PBEsol on HSE06 geometries predicts that the Mg_Al-Hᵢ associate in 2H-AlN (charge +1, spin 1/2, about Cs symmetry, nucleus: Al with 4 N at 1.87 to 1.91 Å, 1.91 Å from the atom with the most spin, mean of 2 alike) (remark: the isotropic part lacks core polarization) has an a_iso(²⁷Al) of -14.2 MHz and a b(²⁷Al) = (A∥ − A_iso)/2 of 0.38 MHz.
r2SCAN on HSE06 geometries gives the C_Al-Cl_O associate in α-Al₂O₃ [R3̄c, No. 167] (charge +1, spin 1/2, about C1 symmetry, nucleus: Al with 6 O at 1.81 to 2.04 Å, 3.03 Å from the atom with the most spin) (remark: the isotropic part lacks core polarization) an a_iso(²⁷Al) of 19.8 MHz and a b(²⁷Al) = (A∥ − A_iso)/2 of 1.77 MHz.